DFT results

hydroxylated bixbyite In₂O₃(111) surface with a bridging OH density of 3.4 nm⁻², reaction O-InMe2* + H2O → O-InMe(OH)* + CH4 (co-reactant's ligand exchange; following O-H* + InMe3 → O-InMe2* + CH4; the grafted In is bonded to one O and one OH of the surface), cell cross-section 1.78 nm² parallel to the surface by r2SCAN+rVV10 → Bader charge on the reacting In atom in the transition state 1.62 e, Bader charge on the reacting C atom in the transition state -0.46 e, Bader charge on the reacting O atom in the transition state -1.23 e, Bader charge on the reacting H atom in the transition state 0.44 e
H-precovered InN(0001), reaction site excepted, reaction H2(g) + CH3* → H* + CH4(g) (exchange with a surface group; the molecule's H atom bonds to the surface group's C atom, and the rest of the molecule stays on the surface) at a surface In atom, three out of four top-layer atoms carry H, as does an In next to the site, 1.30 nm² simulation cell by r2SCAN+rVV10 → Bader charge on the reacting In atom in the transition state 1.52 e, Bader charge on the reacting C atom in the transition state -0.43 e